Q: What does HSE06 give for the barium aluminum hafnium oxide BaAl$_{2}$HfO$_{6}$ [R32]?
A: The calculated band gap is 4.57 eV.

Task: estimate the HSE06@PBE result for ordered In$_{0.5}$Ga$_{0.5}$S$_{0.25}$Se$_{0.75}$ [P3m1].
Answer: calculated band gap 1.19 eV